Simulation summary

*HCOO → *HCO + *O over Cu(111) by RPBE//rev-vdW-DF2 => Ea from the adsorbed reactant 2.23 eV
shorted PbTiO3 FeCAP (P4mm phase, (001) orientation) with SrO-terminated SrRuO3(001) on both sides, 17 cation planes thick, ending in TiO2, cubic perovskite SrRuO3 strained to fit the film, abrupt single-domain model, with Zr in place of all the outermost cations at its top interface, polarized away from the top interface by RPBE on r2SCAN+rVV10 geometries (remark: not checked against measurements; sensitive to spin; carriers spilled into the film in r2SCAN+rVV10, so barriers and fields reflect a pinned band edge, not the interface; sensitive to spin in the reference capacitor; carriers spilled into the film in r2SCAN+rVV10, so barriers and fields reflect a pinned band edge, not the interface in the reference capacitor) => change in electron barrier height at the top interface relative to the stoichiometric interface -0.41 eV
am-InGaZnO4, Zn atom (with a share of the trapped electrons; neighbours O at 1.98, 2.01 and 2.04 Å; nearest metal Ga at 2.82 Å; 1.65 Å from the defect) at an O vacancy (charge 0; the missing O was bonded to 2 Ga and 1 Zn; nearest metals Ga at 1.6 Å, Zn at 1.6 Å, Ga at 1.7 Å, Zn at 3.1 Å and In at 3.3 Å) by LAK ΔSCF on r2SCAN geometries (remark: not checked against measurements; a learned potential made the glass) => Zn 2p XPS binding energy shift vs. the mean over Zn atoms in the defect-free film 0.11 eV
alpha-quartz SiO2 (space group P3221), Fe on Si's site, with the pure elements as reservoirs by r2SCAN with HSE06 band edges (remark: not checked against measurements) => formation energy for EF in the middle of the band gap 5.44 eV, lowest-formation-energy charge state at midgap -1 e